{"formula": "the gas-phase ion-pair formation e⁻ + GeHMe2 → GeHMe⁺ + CH3⁻ + e⁻", "xc": "PBE0-D3(BJ)//ωB97X-D3(BJ)", "remark": "not checked against measurements", "minimum energy thermochemically required for the reaction at 0 K [eV]": 10.53}